PBEsol ΔSCF on r2SCAN+rVV10 geometries run on bare (111)-oriented aluminum surface, surface Al atom (bonded to 9 Al, and to O of the adsorbate; 0.2 Å above the adsorbate-free surface's top heavy atom; one of 2 alike) beside intact adsorbed hexafluoroacetylacetone (enol), coverage 0.91 × 10¹⁴ cm⁻² (remark: its lab check passed, but had no case like this) finished: EB(Al 2p3/2) (EF = 0, calibrated to one experimental line) = 72.97 eV, ΔBE(Al 2p3/2) vs. the substrate peak = 0.33 eV
r2SCAN ΔSCF on r2SCAN+rVV10 geometries run on bare Co(0001), Al atom (bonded to 4 Co of the surface) of the adsorbed product of the step AlMe* → Al* + Me* (earlier: AlMe3 monomer dissociates at its bond to Me, then the fragment gives Me to the face), coverage 1.19 per nm² (remark: its lab check passed, but had no case like this; its calibration, in a metal, may not carry over; the product may have lower forms) finished: EB(Al 2p3/2) (EF = 0, calibrated to one experimental line) = 72.13 eV
r2SCAN ΔSCF on r2SCAN+rVV10 geometries run on bare (111)-oriented copper surface, Al atom (in C4H10AlO; bonded to O and C, and to 3 Cu of the surface) of the adsorbed product of the step AlMe2(OiPr) → AlMe(OiPr)* + Me*, coverage 1.14 × 10¹⁴ cm⁻² (remark: its lab check passed, but had no case like this; its calibration, in a metal, may not carry over; the product may have lower forms) finished: EB(Al 2p3/2) (EF = 0, calibrated to one experimental line) = 72.84 eV
HSE06 ΔSCF on r2SCAN+rVV10 geometries run on pristine α-Al2O3(0001), surface Al atom (bonded to 3 O, and to Cl of the adsorbate; 0.5 Å above the adsorbate-free surface's top heavy atom) beside reacted SiMe2Cl2 (split into C2H6ClSi (on O) and Cl (on Al)), coverage 0.73 × 10¹⁴ cm⁻² (remark: its lab check passed, but had no case like this; its calibration, in a metal, may not carry over; other products may be lower) finished: binding energy Eb of the aluminum 2p3/2 level with respect to the vacuum level of the surface without adsorbates (calibrated to one measured line) = 77.84 eV
r2SCAN ΔSCF on r2SCAN+rVV10 geometries run on clean (10-10) surface of AlN, surface Al atom (bonded to 3 N, and to N of the adsorbate; 0.1 Å above the adsorbate-free surface's top heavy atom; one of 3 alike) beside reacted W(NtBu)2(NMe2)2 (split into C10H24N3W (on Al and N) and C2H6N (on Al)), coverage 0.59 × 10¹⁴ cm⁻² (remark: its lab check passed, but had no case like this; its calibration, in a metal, may not carry over; other products may be lower) finished: binding energy Eb of the aluminum 2p3/2 level with respect to the vacuum level of the surface without adsorbates (calibrated to one measured line) = 77.63 eV